Simulation summary

HfTiNbTe6 (Cm)
functional: HSE06+D3(BJ)
E_f: -0.7 eV atom⁻¹

Cs3PSe2S (Cm)
functional: DFT-r2SCAN
Cs₃PS₃–Cs₃PSe₃ mixing energy (R3m endmembers as reference): 0.940 meV atom⁻¹

rhombohedral HgZn₃S₃Se (R3m, no. 160)
functional: HISS
calculated smallest direct gap: 2.195 eV

orthorhombic ScZnGaAl (Pmmm, no. 47)
functional: DFT-HSE06
density of states within about 0.4 eV of the Fermi energy: 0.250 states/eV per atom

HfPt8 (I4/mmm), (100) surface, 4.2 Å film
functional: DFT-r2SCAN
average nearest-neighbor distance ⟨d_NN⟩: 2.691 Å
film thickness measured between the outermost atomic centers: 2.714 Å
minimum interatomic distance: 2.546 Å

tetragonal TiNi₈ (I4/mmm, no. 139), (100)-oriented surface, 3.7 Å thick layer
functional: DFT-PBEsol
surface formation energy: 2.8 J/m2

YNi2Sb2, (100) film, about 9 Å thick (on the ordered crystal's own axes), with Fe for the outermost Ni
functional: DFT-r2SCAN
net spin moment: 0.3 μB per atom

hexagonal Mo₂CSi (P6̄m2, no. 187), molybdenum-site vanadium, 1 in every 18 substituted
functional: DFT-HSE06
substitution energy: -0.3 eV

rhombohedral In₃Ga₂P₄Sb (R3m, no. 160), (112̄0)-oriented surface, 8.2 Å thick layer
functional: N12-SX
calculated VBM–CBM gap: 1.8 eV

Ca2HfIr3 (P63/mmc), W substituting for Hf, 25% W
functional: r2SCAN-L
density of states within about 0.4 eV of the Fermi energy: 0.616 states/eV per atom

orthorhombic NaNiO₂ (Pmmn, no. 59), (100)-oriented surface, 5.6 Å thick layer
functional: DFT-r2SCAN
net spin moment: 0.5 μB per atom

K5H4F (Immm), (100) surface, 3.9 Å film
functional: DFT-PBEsol
EA: 0.9 eV

triclinic Ag₈Cu (P1̄, no. 2), (100)-oriented surface, 9.4 Å thick layer
functional: DFT-r2SCAN
average nearest-neighbor distance ⟨d_NN⟩: 2.749 Å
film thickness measured between the outermost atomic centers: 8.608 Å
minimum interatomic distance: 2.699 Å

CsCl-type LaIn (Pm-3m)
functional: HISS
density of states within about 0.4 eV of the Fermi energy: 0.405 states/eV per atom

TiS3 (P21/m), Pt substituting for S (site 1 of 3), 1 in 24
functional: rVV10
substitution energy: 1.2 eV

hexagonal BaMg₆Ag₄ (P6̄m2, no. 187)
functional: DFT-r2SCAN
density of states within about 0.4 eV of the Fermi energy: 0.515 states/eV per atom

TiIr2Cu (P4/mmm)
functional: DFT-r2SCAN
density of states within about 0.4 eV of the Fermi energy: 0.712 states/eV per atom

monoclinic Ga₃Al₅P₆As₂ (Pm, no. 6), neutral V_P center (site 1 of 6), 32-atom supercell
functional: DFT-r2SCAN
average outward displacement of the defect's nearest neighbors: -0.182 Å
greatest distance moved by any host atom: 0.274 Å

tetragonal Co₂AgS₄ (I4₁/amd, no. 141)
functional: DFT-PBEsol
density of states within about 0.4 eV of the Fermi energy: 0.529 states/eV per atom

ordered Rb0.8K0.2I (Immm), neutral potassium antisite on the rubidium site (site 2 of 2), supercell size: 30 atoms, reference: pure elements
functional: DFT-r2SCAN
formation enthalpy: 0.1 eV

2H-ZnSe, Sn_Se center, 1 in every 18 substituted
functional: DFT-PBEsol
remark: doubtful
net magnetic moment of the simulation cell (spin only): 0.205 Bohr magnetons
largest on-site spin moment: 0.034 Bohr magnetons

orthorhombic BaSrPt₂Te₂ (Imm2, no. 44)
functional: PET-MAD-S 1.6+D3(BJ) (machine-learned potential)
Hill shear modulus: 27.78 GPa
Young's modulus (Voigt–Reuss–Hill average): 72.95 GPa
highest Gamma-point phonon wavenumber of the calculated cell: 187.3 cm⁻¹
BaPtTe–SrPtTe mixing energy (P63/mmc endmembers as reference): 10.24 meV atom⁻¹
ν_VRH: 0.313
isotropic aggregate V_P: 3.411 km/s

HfSeTe (Pm)
functional: MS-B86bl
density of states within about 0.4 eV of the Fermi energy: 0.166 states/eV per atom

rhombohedral Sc₄Pt₂AuAg (R3̄m, no. 166), (112̄0)-oriented surface, 7.0 Å thick layer
functional: DFT (LDA)
work function φ: 3.4 eV